| compound | symmetry | case | method | remark | IP [eV] | experimental value |
|---|---|---|---|---|---|---|
| WTe<sub>2</sub> | - | two-dimensional structure | HSEsol | - | 5.10 | - |
| ZrO2 | P42/nmc | (100) surface, 3.6 Å film | DFT-LDA | - | 6.45 | - |
| ordered In<sub>0.5</sub>Ga<sub>0.5</sub>Sb | P3m1 | (11-20) surface plane, 6.8 Å film | PBEsol+D3 | - | 4.83 | - |
| CrSBr | Pmmn | two-dimensional structure, 2 layers | HSE06 hybrid DFT | - | 6.93 | - |
| zinc-blende GaP | F-43m | (110) surface plane, 5.8 Å film | SCAN | - | 5.65 | ionisation energy = 5.98 eV (single crystal, (110) face, 1x1 surface) |
| WSSe | P-3m1 | two-dimensional structure, 4 layers | HSE06 hybrid DFT | - | 4.83 | - |
| AlP | - | (110) film, about 8 Å thick | DFT (PBE) | - | 5.78 | - |
| TeSe | C2 | (100) surface plane, 22.3 Å film | MS2 | - | 5.23 | - |
| GeSb<sub>2</sub>Se<sub>4</sub> | R3m | two-dimensional structure, 1 layer | RPBE | doubtful | 5.68 | - |
| ordered Sn<sub>0.5</sub>Ge<sub>0.5</sub>S<sub>0.5</sub>Se<sub>0.5</sub> | R3m | (11-20) surface plane, 6.0 Å film | DFT-LDA | - | 5.23 | - |
| TiSiO<sub>4</sub> | Cmmm | (100) surface plane, 6.3 Å film | DFT (PBE) | - | 7.77 | - |
| Ga<sub>2</sub>AsI | Cm | two-dimensional structure, 1 layer | DFT-LDA | doubtful | 4.67 | - |
| Sn<sub>2</sub>GeSe<sub>6</sub> | C2/m | two-dimensional structure, 2 layers | PBE+D3(BJ) | - | 5.75 | - |
| In<sub>2</sub>GaAs<sub>2</sub>Sb | Imm2 | (010) surface plane, 12.9 Å film | DFT-LDA | - | 4.68 | - |
| CdMnS<sub>2</sub> | Pmn2<sub>1</sub> | (100) surface plane, 8.2 Å film | DFT (PBEsol) | - | 5.03 | - |
| ordered In<sub>0.2</sub>Ga<sub>0.8</sub>As | Imm2 | (100) surface plane, 8.3 Å film | PBE+D3(BJ) | - | 4.95 | - |
| B6As | R-3m | (10-11) surface, 9.7 Å film | r2SCAN meta-GGA | - | 5.61 | - |
| RuSeTe | Pmn2<sub>1</sub> | (100) surface plane, 9.9 Å film | BLYP | - | 4.68 | - |
| BiSbSTe<sub>2</sub> | R3m | two-dimensional structure, 2 layers | HSE03 | doubtful | 6.16 | - |
| GaNO4 | I-4 | (100) surface, 6.8 Å film | DFT (PBE) | - | 6.80 | - |
| InAs | - | (110) film, about 9 Å thick | HSE06@PBE | doubtful: the k-mesh, or the interpolation on it, may be too coarse | 5.23 | - |
| Li2NbBiO6 | R-3 | (11-20) surface, 7.8 Å film | DFT (PBEsol) | - | 7.04 | - |
| NaSnN | P6<sub>3</sub>mc | (11-20) surface plane, 10.0 Å film | vdW-DF-C09 | - | 3.26 | - |
| Si | Ia-3 | (001) surface, 6.7 Å film, hydrogen-capped | r2SCAN meta-GGA | - | 4.53 | - |